{"compound": "GeH3Cl", "space_group": "Cmc21", "method": "GW (G₀W₀@HSE06)", "calculated smallest direct gap [eV]": 8.382}
{"compound": "Hf2Zr2S3Se5", "space_group": "P3m1", "system": "+1.5% biaxial strain in the (0001) plane", "method": "rev-vdW-DF2", "calculated smallest direct gap [eV]": 0.830}
{"compound": "half-Heusler TaFeSb", "space_group": "F-43m", "system": "+2.4% biaxial strain in the (111) plane, other dimensions held", "method": "MS1", "energy relative to the unstrained cell [meV/atom]": 25.25, "mean in-plane stress, positive in tension [GPa]": 9.453}
{"compound": "RbLi2BN2", "space_group": "I4/mmm", "method": "r2SCAN", "formation energy [eV per atom]": -0.9}
{"compound": "Fe3PbGe2", "space_group": "P-6m2", "method": "HSE06", "remark": "without LO-TO splitting", "highest zone-center phonon frequency [cm⁻¹]": 272}
{"compound": "Ca3Sn", "space_group": "Pm-3m", "method": "HISS", "remark": "without LO-TO splitting", "highest zone-center phonon frequency [cm⁻¹]": 227}
{"compound": "Ga3PAsSb", "space_group": "Cm", "method": "PBEsol", "mean electron effective mass [electron masses]": 0.04}
{"compound": "In6NP4As", "space_group": "P3m1", "system": "pressure: 1 GPa", "method": "PET-OMat-S (machine-learned potential)", "volume [Å³ per atom]": 25}
{"compound": "B2PN", "space_group": "P-4m2", "method": "GLLB-SC", "hole mass (harmonic mean over directions) [m_e]": 0.293}
{"compound": "Cs2ZnF5", "space_group": "P4/mmm", "system": "-2% biaxial strain in the (001) plane", "method": "LDA", "remark": "doubtful: the average over energy may be far from the value at the Fermi level itself, and can even change the other way", "density of states within about 0.2 eV of the Fermi level [states/eV per atom]": 0.864}
{"compound": "Y3PdAg2", "space_group": "P4/mmm", "system": "at 1 GPa", "method": "r²SCAN+SOC", "volume [Å³ per atom]": 23}
{"compound": "Cs2AuAs", "space_group": "Cmcm", "system": "(001) in-plane biaxial strain of -1.5%", "method": "DD-RSH-CAM", "calculated smallest direct gap [eV]": 1.967}
{"compound": "ordered ZnS0.25Te0.75", "space_group": "I-42m", "method": "HSEsol+SOC", "volume [Å³ per atom]": 26}
{"compound": "YCoAl5", "space_group": "P4/mmm", "system": "+3% uniaxial strain along [100], other dimensions held", "method": "PBEsol", "density of states within about 0.2 eV of the Fermi level [states/eV per atom]": 0.282, "energy relative to the unstrained cell [meV/atom]": 9.403, "uniaxial stress, positive in tension [GPa]": 5.794}
{"compound": "IrRh3", "space_group": "Pm-3m", "method": "PET-OMat-S (machine-learned potential)", "formation energy [eV per atom]": 0.0}
{"compound": "La3Tl3Se2STe3", "space_group": "Cm", "method": "PET-OMat-S (machine-learned potential)", "formation energy [eV per atom]": -1.3}
{"compound": "W4MoC4", "space_group": "I4/m", "system": "lattice fixed to that of Ta4MoC4", "method": "LDA+SOC", "density of states within about 0.2 eV of the Fermi level [states/eV per atom]": 0.504}
{"compound": "Ca2ScS3", "space_group": "P-3m1", "system": "lattice fixed to that of Ca2YS3", "method": "PBEsol", "mean distance to the nearest neighbour [Å]": 2.750, "mean distance from the Sc site to its 6 nearest neighbours [Å]": 2.684}
{"compound": "BaAg2GaSn", "space_group": "Imm2", "method": "LDA", "remark": "doubtful: it includes the strain energy of another functional's geometry", "formation energy [eV per atom]": -0.4}
{"compound": "VNbRh6", "space_group": "P4/mmm", "method": "PBEsol+SOC", "calculated band gap [eV]": 0.0}
{"compound": "ordered CaAuAs0.25P0.75", "space_group": "Imm2", "method": "r2SCAN", "lowest optical phonon at the zone centre (negative if imaginary) [cm⁻¹]": 49.67}
{"compound": "Na2MgZnSTe2", "space_group": "Cm", "method": "PBEsol", "calculated smallest direct gap [eV]": 1.905}
{"compound": "ordered Mg0.75Cd0.25Se", "space_group": "Cmmm", "method": "vdW-DF3-opt2", "volume [Å³ per atom]": 21}
{"compound": "CaPdO3", "space_group": "R-3", "method": "r2SCAN", "remark": "doubtful", "mean electron effective mass [electron masses]": 4.79}
{"compound": "Y3Ag2AuCu3In3", "space_group": "Imm2", "method": "PET-MAD-S 1.6 (machine-learned potential)", "volume [Å³ per atom]": 20}
{"compound": "CdZnGeS4", "space_group": "I-4", "method": "PBEsol", "elastic Debye temperature [K]": 284.9}
{"compound": "Sc2Ga", "space_group": "I4/mmm", "method": "SCAN", "density of states within about 0.2 eV of the Fermi level [states/eV per atom]": 0.941, "mean Fermi velocity [10⁵ m/s]": 2.553}
{"compound": "TaRuAs", "space_group": "F-43m", "method": "TASK", "hole mass (harmonic mean over directions) [m_e]": 0.601}
{"compound": "KTlI2", "space_group": "R3m", "system": "+4.5% uniaxial strain along [11-20]", "method": "SG4", "calculated band gap [eV]": 2.7}
{"compound": "In3Ga3NAs5", "space_group": "Pmm2", "method": "HSE06", "volume [Å³ per atom]": 23}
{"compound": "MoVW2", "space_group": "F-43m", "method": "HSE06", "density of states within about 0.2 eV of the Fermi level [states/eV per atom]": 0.337, "mean Fermi velocity [10⁵ m/s]": 8.385}
{"compound": "Cd4MgBeS2Se4", "space_group": "Cm", "method": "HSE06", "energy of mixing from Cd2BeSSe2 and Cd2MgSSe2 in the P3m1 structure [meV/atom]": -1.291}